crystal, symmetry, case, functional, remark, result
gas-phase reaction Si(iBu)F3 → SiHF3 + Me2C=CH2, -, -, ωB97M-V//PBE0-D3(BJ), not checked against measurements, ΔH‡_298K for a single step 298.1 kJ/mol; Gibbs free energy of activation at 298 K and 1 bar (one step) 302 kJ/mol; Gibbs free energy of activation at 500 K and 1 bar (one step) 305 kJ/mol; Gibbs free energy of activation at 700 K and 1 bar (one step) 307 kJ/mol
fcc Rh(111) / Al-terminated θ-CuAl2(110) junction, -, "lowest layer listed first, 3 and 1 surface cells matched, strain within 2.6%, close-packed rows parallel", PBEsol + Landauer transport, the same calculation in r2SCAN missed its lab check on sharp joins of pure metals; an idealized interface; its magnetic state is unsure, RA_↑ 3.18 fΩ m²; spin-down specific resistance 3.18 fΩ m²
the reaction Ru(Me-amd)* + H* → Ru* + HMe-amd* on Ru(0001), -, "HMe-amd: N,N'-dimethylacetamidine, Me-amd: N,N'-dimethylacetamidinate", RPBE//rev-vdW-DF2, "the saddle is only one stage's, and another may be higher; DFT didn't follow the whole path", E_act vs. separately adsorbed reactants 1.20 eV
"SiH₃(NiPr₂) adsorption on OH- and H-covered Si(100)-2×1, one OH and one H per dimer, all OH on the same side of the row", -, "non-dissociative adsorption, θ = 0.85 nm⁻²", RPBE-D3//r2SCAN+rVV10, not checked against measurements, binding energy to the surface (negative if bound) -0.63 eV
ZrO₂ (zirconia), "P4₂/nmc, #137", Mg_Zr center, DD-RSH-CAM, -, (+2/0) thermodynamic transition level above the valence band edge 1.69 eV; (+2/0) thermodynamic transition level below the conduction band edge 4.98 eV; (0/−2) thermodynamic transition level above the valence band edge 2.34 eV; (0/−2) thermodynamic transition level below the conduction band edge 4.32 eV
AlEt3 adsorbed on amorphous InGaZnO4 with 6.9 OH per nm², -, "non-dissociative adsorption, θ = 0.86 nm⁻²", r2SCAN+rVV10, "one small patch, and a learned potential made the glass; the surface is metastable, as it has a lower form; at best metastable, as a reacted form is lower in r2SCAN+rVV10", shortest Al(adsorbate)-O(surface) bond length 1.90 Å; largest Al-C bond length change upon adsorption 0.043 Å
MgO (magnesium oxide), -, "Na_Mg center, most stable geometry for each charge state", HSEsol, not checked against measurements, relaxation volume ΔV_rel of the 0 charge state 5.1 Å^3
"H_i defect in amorphous In-Ga-Zn oxide, cation ratio In:Ga:Zn = 1:1:4", -, averaged over sites, DD-PBE0, a learned potential made the glass; not checked against measurements, conduction band minimum minus the (+1/-1) transition level (hydride centers only at charge -1) -0.42 eV